First-principles data

adsorbate-free Y2O3(111) (bixbyite), reaction Y* + SnCl4(g) → [1 Sn in Y's place, with 1 Cl adsorbed]* + YCl3(g) at a top Y atom (originally bonded to 5 O), cell area 1.94 nm² by r2SCAN+rVV10 (remark: not checked against measurements) -> reaction energy of the conversion -0.70 eV